Calculated properties

compound; space group; system; functional; remark; result; observed
Cs2NaInCl6; Fm-3m; -; GLLB-SC; doubtful; hole mass (harmonic mean over directions) 1.945 m_e; -
AgBi2S3Br; P21/m; +2.4% uniaxial strain along [100]; MS2; doubtful; hole mass (harmonic mean over directions) 0.574 m_e; -
SrCaSn2O6; P4/mmm, tetragonal; -; PBE+U; doubtful; hole mass (harmonic mean over directions) 1.035 m_e; -
SnBiSbTe4; -; sheet; GGA-PBEsol; doubtful; hole mass (harmonic mean over directions) 0.194 m_e; -
SiSn; F-43m, cubic; -; WC; -; hole mass (harmonic mean over directions) 0.081 m_e; -
MgZn2O3; Cm, monoclinic; -; GGA-PBEsol; -; hole mass (harmonic mean over directions) 0.707 m_e; -
Sn4SSe3; Pm, monoclinic; +1% uniaxial strain along [001]; rev-vdW-DF2; doubtful; hole mass (harmonic mean over directions) 0.372 m_e; -
Al3SbAs2; P3m1, trigonal; -; GGA-PBEsol; -; "hole mass (harmonic mean over directions) 0.225 m_e; shear modulus (Hill average) 34.81 GPa; Young's modulus (Hill average) 88.44 GPa; elastic constant C11 116.4 GPa; elastic constant C12 40.15 GPa"; -
ZrPtS4; P2/c, monoclinic; -; PBE+D3(BJ); doubtful; hole mass (harmonic mean over directions) 0.533 m_e; -
Al3P2As; Cm; on the lattice of Ga3P2As; GGA-PBEsol; -; hole mass (harmonic mean over directions) 0.413 m_e; -
TiHfC2; R3m, rhombohedral; -; TPSS; doubtful; hole mass (harmonic mean over directions) 0.776 m_e; -
Ag2Al2SeS3; C2; -; GGA-PBEsol; -; hole mass (harmonic mean over directions) 0.550 m_e; -
LiSbSe2; R-3m, rhombohedral; -; r2SCAN+D3(BJ); -; hole mass (harmonic mean over directions) 0.658 m_e; -
Cs2LiIrC6N6; Fm-3m, cubic; +2.4% biaxial strain in the (001) plane; GGA-PBEsol; doubtful; hole mass (harmonic mean over directions) 2.226 m_e; -
sodium indate (NaInO2); R-3m, rhombohedral; -1% uniaxial strain along [11-20]; GGA-PBEsol; doubtful; hole mass (harmonic mean over directions) 1.499 m_e; -
W2Se3Te; -; two-dimensional structure, +1.6% biaxial strain in its plane; GGA-PBE; -; "hole mass (harmonic mean over directions) 0.432 m_e; energy relative to the unstrained cell 6.292 meV/atom; mean in-plane stress, positive in tension 1.968 N/m"; -
magnesium metasilicate (MgSiO3); R32, rhombohedral; -; GGA-PBEsol; -; "hole mass (harmonic mean over directions) 2.696 m_e; shear modulus (Hill average) 129.1 GPa; Young's modulus (Hill average) 323.0 GPa; elastic constant C11 378.3 GPa; elastic constant C12 150.0 GPa"; "MgSiO3 (bridgmanite, Pnma): shear modulus = 184.2 GPa; MgSiO3 (phase not stated): Young's modulus = 90 GPa (ceramic)"
GaAlO3; Cm; -3% biaxial strain in the (001) plane, other dimensions held; GGA-PBE; -; "hole mass (harmonic mean over directions) 2.671 m_e; energy relative to the unstrained cell 24.74 meV/atom; mean in-plane stress, positive in tension -12.94 GPa"; -
Zn6SeTe5; P3m1; +2% uniaxial strain along [1-100], other dimensions held; r²SCAN; -; hole mass (harmonic mean over directions) 0.285 m_e; -
3R-gallium selenide; -; -; r2SCAN+D3(BJ); -; hole mass (harmonic mean over directions) 0.314 m_e; GaSe (phase not stated): hole mass = 0.5 m_e (density-of-states, approximate value, p-type, Hall constant)
HZO (HfZrO4); P21/m, monoclinic; +1% biaxial strain in the (001) plane; GGA-PBEsol; -; "hole mass (harmonic mean over directions) 1.191 m_e; energy relative to the unstrained cell 1.769 meV/atom; mean in-plane stress, positive in tension 2.868 GPa"; -
Ga4SeS3; P3m1; +1.5% biaxial strain in the (0001) plane; GGA-PBE; -; hole mass (harmonic mean over directions) 0.309 m_e; -
GeSc4Te7; P-3m1, trigonal; -; r²SCAN; -; hole mass (harmonic mean over directions) 0.385 m_e; -
GaAlB2N4; Pmm2, orthorhombic; -; LDA; -; hole mass (harmonic mean over directions) 0.916 m_e; -